First-principles data

With r2SCAN meta-GGA, we obtain for Ti4Nb2InB10S2 in P-6m2 a ΔH_f of -1.02 eV per atom.
Calculations on CaCuF4 in I4/mcm with r2SCAN+U yield a shear modulus μ of 38 GPa and an elastic modulus of 100 GPa.
With r2SCAN+rVV10, we obtain for Mo₇Se₂₀ in No. 143 a mean atomic volume of 25.5 Å3/atom.
Calculations on KMoO₃ in No. 65 with r2SCAN meta-GGA yield a bulk elastic modulus of 107 GPa.
Calculations on a H interstitial in Er₂ZrNi₂ in No. 148 with r2SCAN meta-GGA (remark: 4f moments left out) yield a H–host binding energy for a single guest atom of 1.09 eV, a ΔV_rel(H_i) of -1.4 Å3 and a net cell magnetic moment change ΔM for one added H atom of 0.00 μ_B.
Calculations on HfTi₃C₂S₃ in No. 160 with r2SCAN meta-GGA yield a ΔH_f of -1.30 eV per atom.
Calculations on Ga2Te2S in Cc with r2SCAN+rVV10 yield a shear modulus μ of 19 GPa and an elastic modulus of 48 GPa.
With r2SCAN meta-GGA, we obtain for the (010) facet of ThSi in No. 63 a WF of 2.68 eV.
Calculations on SrPd₃O₄ in No. 223 with r2SCANh yield a crystallographic density D_x of 7.93 g/cm3 and an energy relative to competing phases of -70 meV atom⁻¹.
With r2SCAN meta-GGA, we obtain for BiMgTaO₆ in No. 113 a crystallographic density D_x of 7.79 g/cm3, an energy relative to competing phases of 46 meV atom⁻¹ and a cohesive energy of the solid of 5.46 eV per atom.
Calculations on GeSb₂S₄ in No. 166 with r2SCAN+rVV10 yield a net spin moment of 0.00 μ_B/atom.
Calculations on CrTi₂O₅ in No. 2 with r2SCAN+U yield a site magnetic moment (max.) of 2.44 μ_B, a magnetization of 0.00 T and an energy advantage of parallel spin alignment over the best alternative arrangement of -12 meV per magnetic atom.
With r2SCAN meta-GGA, we obtain for RuIr₂Sn₇ in No. 139 a net spin moment of 0.00 μ_B/atom.
With HSE06 hybrid DFT, we obtain for NaAl₇O₂N₆ in No. 10 a calculated bandgap of 4.48 eV.
With r2SCAN meta-GGA, we obtain for Cd4ZnTe5 in I-4 an electronic dielectric permittivity ε_el (r2SCAN meta-GGA) of 7.58.
With r2SCAN meta-GGA, we obtain for RaAl₄ in No. 139 a ΔH_f of -0.19 eV per atom.